Simulation summary

With transition-state theory on HSE06-D3(BJ)//r2SCAN+rVV10, we obtain for the reaction O-H* + RuO4 → O-RuO3(OH)* at a full inhibitor layer of butylphosphonic acid (bound by BuPO3H2 + OH* → PC4H10O3* + H2O; 3.4 per nm²), less one molecule per cell, on amorphous SiO₂ with 4.1 OH/nm² (supercell area 1.45 nm², p_gas = 10 Pa) (remark: not checked against measurements; an unconfirmed saddle; one patch of a glass that a learned potential made; the product can fall back, so it assumes a further step that takes 1 s; the slab has a lower form; with estimated vibrations) a log10 of the net rate per site in s⁻¹ at 150 °C, ignoring competing reactions of -21.5, a log10 of the net rate per site in s⁻¹ at 250 °C, ignoring competing reactions of -19.7 and a log10 of the net rate per site in s⁻¹ at 350 °C, ignoring competing reactions of -18.5.
With PBEsol on r2SCAN geometries, we obtain for Hf_Ta at the (0001) stacking fault in tantalum disilicide [P6₂22] (R = 1/6[2-1-10]) (remark: not checked against measurements) a ΔE_seg (site adjacent to the fault plane, nearest position, negative = segregation favored) of 0.023 eV.
With r²SCAN, we obtain for slip by 1/2[110] on (001) in Ni3Ga [Pm-3m] (between atomic planes 1.77 Å apart) a Burgers vector magnitude of the slip of 2.500 Å.
Calculations on the reaction C2* → 2 C* on Si-terminated PtSi(011) (axes b < a < c) with rev-vdW-DF2 (remark: not checked against measurements) yield a reaction energy for separately adsorbed reactants and products of 1.72 eV.